Calculated properties

Formula & Symmetry & Theory & Remark & Formation energy [eV/atom] & measured \\
\hline
GaAlZn$_3$CdAg$_2$S$_8$ & P1, no. 1 & DFT (LDA) & doubtful: it includes the strain energy of another functional's geometry & -0.75 & - \\
CuRhCd$_4$ & I422, no. 97 & DFT-HSE06 & doubtful & -0.18 & - \\
AlLaO$_3$ & P6$_3$/mmc, no. 194 & r2SCAN+D3(BJ) & - & -3.36 & La2Al2O6 (R-3c): formation enthalpy -3588 kJ/mol (298 K) \\
NiSr & P6$_3$/mmc, no. 194 & SevenNet-0 (machine-learned potential) & - & 0.01 & - \\
Mg2ZrAu4Ge & P4/mmm & DFT-HSE06 & - & -0.38 & - \\
TlKH$_2$Cl$_4$ & I422, no. 97 & DFT-HSE06 & - & -1.06 & - \\
Ir2CoNi & C2/m & SevenNet-l3i5 (machine-learned potential) & - & 0.07 & - \\
Rh$_2$Sb & P6$_3$/mmc, no. 194 & DFT-r2SCAN & - & -0.06 & - \\
Ti$_4$CP$_2$N & P$\bar{3}$m1, no. 164 & DFT-HSE06 & doubtful: it includes the strain energy of another functional's geometry & -1.35 & - \\
LaSrGe$_4$ & I$\bar{4}$m2, no. 119 & DFT-HSE06 & doubtful: it includes the strain energy of another functional's geometry & -0.60 & - \\
SnCu$_2$MgSeTe$_3$ & Cm, no. 8 & DFT (LDA) & doubtful: it includes the strain energy of another functional's geometry & -0.28 & - \\
CdLaIn$_4$ & P4/mmm, no. 123 & OFR2 & - & -0.24 & - \\
Mg$_2$NH & R$\bar{3}$m, no. 166 & DFT-PBEsol & - & -0.56 & - \\
WTiC2 & P31m & DFT-r2SCAN & - & -0.07 & - \\
Al$_2$PbSi$_2$O$_8$ & P$\bar{3}$, no. 147 & r2SCAN+rVV10 & - & -2.92 & - \\
Pd$_2$RbCs$_3$TeSe$_3$ & P1, no. 1 & DFT (LDA) & doubtful: it includes the strain energy of another functional's geometry & -0.88 & - \\